{"compound": "α-cristobalite SiO2(101) surface with 2.4 OSi(CH3)3 and 2.4 OH groups per nm²", "system": "reacted CO2 (turned into C2H3O2 (with CH3 from the slab, on Si)), adsorbate coverage of 0.61 per nm²", "method": "r2SCAN on r2SCAN+rVV10 geometries", "remark": "one of several forms of this termination; other products may be lower", "adsorption-induced vacuum level shift ΔE_vac (relative to the surface without adsorbate) [eV]": 0.11}